Crystal  Theory  Energy from the start [eV]
Si: silicon with 3 B and 1 Ga added, and 3 Si removed, in charge state −1, structure 81f421  Ours   (PBEsol)  0.05